First-principles data

crystal, functional, remark, W_sep [J m-2]
Σ13 (510)[001] symmetric tilt grain boundary in fluorite NiSi2, DFT-PBEsol, not checked against measurements; a lower structure may exist; the cut leaves faces that lie above the crystal's plain ones, 2.69
the (0001) twin boundary in WC-type TaN, DFT-r2SCAN, not checked against measurements; may not be converged, 7.90